First-principles data

## In-doped wurtzite Zn0.67Mg0.33O with In on 4.17% of cation sites and charge-compensating vacancies on 2.08% of cation sites, fully relaxed, single Zn29Mg16In2O48 SQS
r²SCAN results
remark: not checked against measurements
ε⊥(0) relative to c at fixed strain: 7.41
ε∥(0) for E ∥ c at fixed strain: 9.86

## wurtzite GaN with Zn on 12.5% of the cation sites and Ge on 12.5% of the cation sites, stress-free, one quasi-random Ga36Zn6Ge6N48 cell
LDA results
remark: not checked against measurements
ε⊥(0) relative to c at fixed strain: 10.31
ε∥(0) for E ∥ c at fixed strain: 11.39